DFT results

beta-germanium nitride (#176), starting from the P63 structure
functional: optB86b-vdW
remark: doubtful: it includes the strain energy of another functional's geometry
structural energy difference relative to the I-43d form: -30.50 meV/atom